Calculated properties

Task: estimate the r²SCAN result for ordered W0.5Mo0.5O3 (space group R3m).
Answer: mean electron mass 0.84 electron masses

Q: What does r2SCAN+rVV10 give for Ge6HfSe8 (space group R-3)?
A: The mean electron mass is 0.40 electron masses.

Q: What does WC give for Hf3SnO8 (hafnium tin oxide) (space group R-3m) (at a pressure of 15 GPa) (remark: doubtful)?
A: The mean electron mass is 1.30 electron masses.

Task: estimate the TASK result for chalcopyrite copper gallium ditelluride.
Answer: mean electron mass 0.11 electron masses

Q: What does r²SCAN give for MgVO3 (magnesium vanadium oxide) (space group Cmcm)?
A: The mean electron mass is 2.34 electron masses.

Task: estimate the LDA result for HfSn2S2Se4 (space group P3m1).
Answer: mean electron mass 0.41 electron masses

Q: What does AK13 give for Cs2NaNF6 (space group Fm-3m)?
A: The mean electron mass is 3.88 electron masses.

Q: What does PBEsol give for Hf2ZrTiO8 (hafnium zirconium titanium oxide) (space group P-42m) (remark: doubtful)?
A: The mean electron mass is 1.92 electron masses.

Q: What does PBEsol+D3 give for C6H8N2O2 (space group P21/c)?
A: The mean electron mass is 2.22 electron masses.

Task: estimate the TM result for Mg6SnSSe6 (space group R3m).
Answer: mean electron mass 0.30 electron masses

Q: What does rev-vdW-DF2 give for TeAsBr (space group P21/m)?
A: The mean electron mass is 0.29 electron masses.

Q: What does HSEsol give for HCl (hydrogen chloride) (space group Pnma) (at a pressure of 3 GPa) (remark: doubtful: the result may have an error that comes from the set-up or the analysis)?
A: The mean electron mass is 0.50 electron masses.

Task: estimate the TASK result for Zr3Pt2NiSi3 (zirconium platinum nickel silicide) (space group P3m1) (in the Ti3Pt2NiSi3 lattice).
Answer: mean electron mass 1.09 electron masses

Task: estimate the r2SCAN+D3(BJ) result for CO2 (space group Pa-3) (+3% uniaxial strain along [110]).
Answer: mean electron mass 0.70 electron masses

Q: What does r2SCAN+D3(BJ) give for HfSn4Se10 (hafnium tin selenide) (space group P-3m1) (under biaxial strain of +1% in the (0001) plane, other dimensions fixed)?
A: The mean electron mass is 0.49 electron masses.

Task: estimate the r2SCAN+D3(BJ) result for RbTaF6 (rubidium hexafluorotantalate(V)) (space group Cmme) (at a pressure of 2.5 GPa) (remark: doubtful).
Answer: mean electron mass 8.89 electron masses

Task: estimate the PBEsol result for Bi2Si3O9 (space group P63/m) (+2.4% [1-100] uniaxial strain).
Answer: mean electron mass 0.86 electron masses

Q: What does HSE06+D3 give for SiBr4 (tetrabromosilane) (space group I-43m) (remark: doubtful)?
A: The mean electron mass is 1.25 electron masses.

Task: estimate the rMS-RPBEl result for Al2TeS4 (space group C2/m) ([010]–[100] shear strain: +4.5%).
Answer: mean electron mass 0.48 electron masses

Task: estimate the r²SCAN result for PtGeO (space group Pca21).
Answer: mean electron mass 0.28 electron masses

Task: estimate the HISS+SOC result for MgCd2Te3 (space group C2) (+4.5% shear strain between [100] and [010]).
Answer: mean electron mass 0.12 electron masses

Q: What does r²SCAN give for NaInBiH (sodium indium bismuth hydride) (space group P63mc)?
A: The mean electron mass is 0.04 electron masses.

Q: What does MS-PBEl give for Sr3PbTi2O9 (strontium lead titanium oxide) (space group P-3m1)?
A: The mean electron mass is 0.53 electron masses.

Task: estimate the r²SCAN result for Al3AuO6 (aluminum gold oxide) (space group P-1) (at a pressure of 2 GPa).
Answer: mean electron mass 2.39 electron masses

Q: What does PBEsol give for Co2WSi3 (space group P-4m2) (+1.6% biaxial strain in the (001) plane) (remark: doubtful: the gap is so narrow that the bands may be inverted)?
A: The mean electron mass is 0.76 electron masses.

Q: What does PBEsol give for Pb6Cd4Se4TeS5 (space group Pm) (remark: doubtful: the gap is so narrow that the bands may be inverted)?
A: The mean electron mass is 0.16 electron masses.

Task: estimate the TASK result for Cs3ReO4 (cesium rhenium oxide) (space group Imm2) (remark: doubtful).
Answer: mean electron mass 2.47 electron masses

Task: estimate the r²SCAN result for Rb2SnCl4I2 (space group I4/mmm).
Answer: mean electron mass 0.42 electron masses

Task: estimate the r²SCAN result for TlRbSn2O3 (thallium rubidium tin oxide) (space group R-3m).
Answer: mean electron mass 0.41 electron masses

Q: What does HISS give for C4H14Cl2CoN2O6 (space group P21/c) (remark: doubtful)?
A: The mean electron mass is 8.48 electron masses.

Task: estimate the r²SCAN result for Hg2Mg3S4Se (space group R3m) (+1.5% shear strain between [11-20] and [0001]).
Answer: mean electron mass 0.16 electron masses

Task: estimate the OFR2 result for Cs2ZrClBr5 (space group I4mm) (remark: doubtful).
Answer: mean electron mass 1.60 electron masses